| compound | system | functional | remark | result |
|---|---|---|---|---|
| P42/nmc-phase ZrO2 whose cation sites are 3.12% Ca and whose O sites are 1.56% vacant, the vacancies compensating the dopant | coherent with the (111) plane of the polar phase at +2% biaxial strain, in its own most stable orientation, one SQS supercell (Zr31CaO63) | r2SCAN+rVV10 | the tetragonal cell is distorted, and is tetragonal only on average | effective coordination number of Ca 6.4; mean bond length of Ca 2.328 Å; effective coordination number of Zr 6.4; mean bond length of Zr 2.147 Å; effective coordination number of O 3.2; mean bond length of O 2.151 Å |
| rutile TiO2 supercell (16 formula units) containing 2 interstitial H plus 1 Ca substituting for Ti | minimum-energy configuration among those examined, symmetry P1, at zero applied stress | r2SCAN+rVV10 | not checked against measurements; the rutile cell can't hold a distortion that may lower it | effective coordination number of Ca 6; largest displacement of Ca from its ideal site 0.10 Å; largest displacement of O from its ideal site 0.36 Å; mean bond length of H 0.980 Å; shortest bond of H 0.979 Å; effective coordination number of H 1 |
| oxygen-deficient Ca-doped rutile TiO2 (1 Ti-site Ca and 1 O vacancy in 8 f.u.) | energetically most favorable arrangement found, stress-free monoclinic cell (Cm) | r2SCAN+rVV10 | not checked against measurements | effective coordination number of Ca 5.9; largest displacement of Ca from its ideal site 0.19 Å; largest displacement of O from its ideal site 0.40 Å |
| monoclinic (P21/c) ZrO2 with Ca on 6.25% of the cation sites and W on 6.25% of the cation sites | stress-free, one quasi-random Zr28Ca2W2O64 cell | r2SCAN+rVV10 | - | effective coordination number of Ca 6.7; mean bond length of Ca 2.289 Å; effective coordination number of Zr 6.6; mean bond length of Zr 2.139 Å; effective coordination number of W 6.3; mean bond length of W 1.972 Å |
| polar orthorhombic (Pca21) HfO2 with Ca on 3.12% of the cation sites and compensating vacancies on 1.56% of the O sites | (001) film at +1% biaxial strain, one quasi-random Hf31CaO63 cell | r2SCAN+rVV10 | - | effective coordination number of Ca 6.0; mean bond length of Ca 2.304 Å; effective coordination number of Hf 6.6; mean bond length of Hf 2.135 Å; effective coordination number of O 3.4; mean bond length of O 2.137 Å |
| tetragonal (P42/nmc) ZrO2 with Ca on 6.25% of the cation sites and compensating vacancies on 3.12% of the O sites | clamped to the polar phase's (001) plane at -2% biaxial strain, in its own lowest orientation, one quasi-random Zr30Ca2O62 cell | r2SCAN+rVV10 | - | effective coordination number of Ca 7.2; mean bond length of Ca 2.351 Å; effective coordination number of Zr 6.7; mean bond length of Zr 2.145 Å; effective coordination number of O 3.4; mean bond length of O 2.153 Å |
| Ca:Hf0.5Zr0.5O2 in the antipolar Pbca phase, 3.12 cation% Ca, with compensating V_O on 1.56% of O sites | coherent with the (111) plane of the polar phase at -1% biaxial strain, in its own most stable orientation, one SQS supercell (Zr16Hf15CaO63) | r2SCAN+rVV10 | - | effective coordination number of Ca 5.9; mean bond length of Ca 2.294 Å; effective coordination number of Hf 6.7; mean bond length of Hf 2.123 Å; effective coordination number of Zr 6.7; mean bond length of Zr 2.143 Å |
| 8-formula-unit SrTiO3 perovskite supercell with 4 Ca substituted for Sr | one quasi-random cell, (001) film at -1% biaxial strain, space group Pm | r2SCAN+rVV10 | not checked against measurements; for one orientation of the dopants | effective coordination number of Ca 8.1; largest displacement of Ca from its ideal site 0.22 Å; mean bond length of Ti 1.940 Å; shortest bond of Ti 1.861 Å; effective coordination number of Ti 5.8; largest displacement of Ti from its ideal site 0.11 Å |